{"formula": "cubic Mo3Si (trimolybdenum silicide)", "sg": "Pm-3n, #223", "case": "Ta diffusion via vacancies, substitutional on the Mo site, paired with V_Mo", "xc": "PBEsol on r2SCAN geometries", "remark": "the same calculation in r2SCAN missed its lab check; an upper bound", "diffusion activation energy at constant vacancy concentration [eV]": 3.24}